First-principles data

[B3LYP-D4/C-PCM with 12 explicit outer waters] [Mo(C2H3O2)(OH)3(H2O)2] species in an aqueous medium, octahedral, triplet, ligand bound by 1 carboxyl O; ligand, in any protonation state: acetate: mean bond length from Mo to the ligand's carboxyl O = 2.067 Å, mean bond length from Mo to hydroxide = 1.951 Å, mean bond length from Mo to water = 2.232 Å, number of hydrogen bonds donated to the outer waters = 6, number of hydrogen bonds accepted from the outer waters = 6